First-principles data

- Al7BN8 (Cm), Ir on Al's site, an ordered alloy, on the 4b site with 4 N neighbours at a mean 1.90 Å: DD-RSH-CAM lowest stable charge -4 e
- Cu2O (Pn-3m), Nb on Cu's site: r2SCAN with HSE06 band edges (remark: a charge may not be stable; a further charge may be stable) lowest stable charge -2 e
- GeAsSe (Pnna), interstitial Mn atom: r2SCAN+rVV10 with HSE06 band edges (remark: a lower state may be missing; a charge may not be stable) lowest stable charge -3 e
- ordered In0.25Al0.75P (P-43m), Ru at the Al position, ordered alloy: r2SCAN with HSE06 band edges (remark: a charge may not be stable) lowest stable charge -2 e
- ordered In0.75Al0.25As (P-43m), Ir at the In position, ordered alloy: DD-RSH-CAM lowest stable charge -1 e
- trigonal YOF, Se at the O position: hybrid DFT (HSE06) (remark: a further charge may be stable; a charge may not be stable; the carriers may be the host's own) lowest stable charge -4 e
- 3R-MoS2 (R3m), Rh on Mo's site: hybrid DFT (HSE06) (remark: a charge may not be stable) lowest stable charge -2 e
- Zn2SnO4 (P4122), interstitial N atom: DD-RSH-CAM (remark: a lower state may be missing; a further charge may be stable; a charge may not be stable; this method missed its lab check) lowest stable charge -1 e